I4/mmm In(001) on I4/mcm CoSn2(101) by r2SCAN+rVV10 => work of separation (WoS) 1.14 J m-2, shortest distance across the interface 2.70 Å, Φ(In) − Φ(CoSn2) -0.424 eV
P63/mmc V2AlC(0001)/F-43m ZnS(111)A interface by r2SCAN+rVV10 => shortest distance across the interface 2.26 Å
Fm-3m Cu(111)/R-3m TlErS2(0001) interface by r2SCAN+rVV10 (remark: this method failed a lab check: work of separation) => work of separation (WoS) 0.629 J m-2
Fm-3m MgO(100) deposited on F-43m GaSb(110) by r2SCAN+rVV10 with HSE06 band edges => valence-band offset (MgO minus GaSb) -2.03 eV, conduction-band offset (MgO minus GaSb) 4.05 eV
In0.375Al0.4375Ga0.1875As0.3125Sb0.6875/Al0.625Ga0.375As0.375Sb0.625 on Al0.625Ga0.375Sb(001) by HSE06 + SOC => valence-band offset (In0.375Al0.4375Ga0.1875As0.3125Sb0.6875 minus Al0.625Ga0.375As0.375Sb0.625) 0.0228 eV, calculated bandgap of Al0.625Ga0.375As0.375Sb0.625 1.11 eV
AlOCl on WSeTe by r2SCAN+rVV10 with HSE06 band edges => conduction-band offset (AlOCl minus WSeTe) 1.72 eV
P63/mmc Ti(10-10)/C2/c GdNbO4(010) stack by r2SCAN+rVV10 with HSE06 band edges (remark: this method failed a lab check: a barrier's change between two metals on one substrate; 4f levels left out) => n-SBH 0.897 eV, p-SBH 4.29 eV
V(110)/ZnAl2O4(001) (spinel structure) interface by r2SCAN+rVV10 (remark: this method failed a lab check: a work of adhesion's change between two substrates) => interfacial cleavage energy 1.72 J m-2, min(W_sep, 2γ_metal) 1.72 J m-2, contact angle 114 degrees
Fm-3m KCl(100)/P42/mnm MgF2(110) interface by r2SCAN+rVV10 => work of separation (WoS) 0.369 J m-2, shortest distance across the interface 2.77 Å, interface dipole Δ -0.801 eV
P63/mmc Ho(10-10)/Pnma PdGe(011) interface by r2SCAN+rVV10 => work of separation (WoS) 3.76 J m-2, shortest distance across the interface 2.86 Å, Φ(Ho) − Φ(PdGe) -1.25 eV
Pd(111) on LiYF4(101) (scheelite structure) by r2SCAN+rVV10 => equilibrium interfacial distance d0 2.18 Å
Imm2 Cu2GeTe3(010)/P42/mnm GeO2(110) interface, coincidence cell 2 by r2SCAN+rVV10 => shortest distance across the interface 2.11 Å, interface dipole Δ -1.15 eV